## reaction Ru(chd)(CO)3* → Ru(CO)3* + chd* on Ru(10-15) precovered with 11.8 H per nm², 1.69 nm² cell, chd: 1,3-cyclohexadiene
harmonic transition-state theory on optB88-vdW//rev-vdW-DF2 results
remark: the same calculation in rev-vdW-DF2 missed its lab check on clean surfaces' barriers; DFT didn't follow the whole path; may be too fast, as any rise to the separated fragments isn't counted
log10 γ (reaction probability per gas-phase collision with the surface, no blocking by the layer, 300 °C): 0.0

## CH3CH2OH* → CH3CH2O* + H* on Rh(111) at an hfac precoverage of 1.3 nm⁻², 1.57 nm² cell, hfac: hexafluoroacetylacetonate
harmonic transition-state theory on r²SCAN+rVV10//rev-vdW-DF2 results
remark: the same calculation in rev-vdW-DF2 missed its lab check on clean surfaces' barriers; any barrier to entering the layer is left out; the slab's lower magnetic state isn't used
log10 γ (reaction probability per gas-phase collision with the surface, no blocking by the layer, 300 °C): -0.6

## the reaction CH3CH2I* → CH2CH2I* + H* on Mo(110) precovered with 5.3 Br per nm², 1.12 nm² cell
harmonic transition-state theory on optB88-vdW//rev-vdW-DF2 results
remark: the same calculation in rev-vdW-DF2 missed its lab check on clean surfaces' barriers; the layer rearranges into a higher form than its reference, and a lower one may exist; any barrier to entering the layer is left out; the saddle is mainly another motion than the bond's breaking; further bonds break past the saddle
log10 γ (reaction probability per gas-phase collision with the surface, no blocking by the layer, 300 °C): 0.0

## HCOOH* dissociation to CHOH* + O* on PF3/Ir(111) with 2.9 PF3 species/nm², A = 1.03 nm²
harmonic transition-state theory on RPBE//rev-vdW-DF2 results
remark: any barrier to entering the layer is left out
log10 γ (reaction probability per gas-phase collision with the surface, no blocking by the layer, 300 °C): -16.2